DFT results

We ran r2SCAN on Ta3PdAu2Zn6 in Cmmm and found that its density of states N(E) averaged over approximately EF ± 0.4 eV is 0.367 states/eV per atom, its Hill-averaged shear modulus GH is 55.58 GPa, its Young's modulus (Voigt–Reuss–Hill average) is 149.1 GPa, its Poisson's ratio (Voigt–Reuss–Hill average) is 0.341, its vL (polycrystal) is 4.233 km/s and its polycrystalline transverse sound velocity is 2.078 km/s.

When CdNiO2 in Pmmm is calculated with HSE06, the calculated band gap is 1.63 eV.

When Mn2CoIn in F-43m is calculated with SevenNet-l3i5 (machine-learned potential), the volume per atom is 14.8 A^3/atom.

When Ag8CuSn3 in P3m1 (at 0.5 GPa) is calculated with OFR2, the calculated band gap is 0.00 eV.

We ran LDA (VWN) on Co3Ni2Cu in P3m1 and found that its total magnetic moment per atom is 0.99 μB/atom.

We ran r2SCAN on Cs2CrBr6 in Fm-3m and found that its lattice constant a is 10.72 Å, its crystallographic density Dx is 4.293 g/cc, its mean NN distance is 2.789 Å, its shortest Cr nearest-neighbour distance is 2.501 Å and its d_max from Cr to its first coordination shell is 2.501 Å.

When AgPbI3 in Cmcm is calculated with LAK, the hole conductivity effective mass (directional harmonic mean) is 0.765 m_e.

We ran PET-MAD-S 1.6+D3(BJ) (machine-learned potential) on Sn6GeSi5 in P3m1 (+1.5% biaxial strain in the (11-20) plane) and found that its volume per atom is 27.9 A^3/atom.

We ran HISS on LaMnGe in Pmmn (spins up-down-up-down) and found that its calculated band gap is 0.00 eV.

We ran rVV10 on C14H10Br4FeS9 in P-1 (at 4 GPa) and found that its calculated band gap is 0.00 eV.

We ran HSE06 on PbGeAs2 in I-42d (at 1 GPa) and found that its calculated lowest direct bandgap is 0.239 eV.

When Fe2PtPdNi4 in Pmm2 is calculated with rMS-RPBEl (remark: doubtful: it includes the strain energy of another functional's geometry), the enthalpy of formation is -0.16 eV atom⁻¹.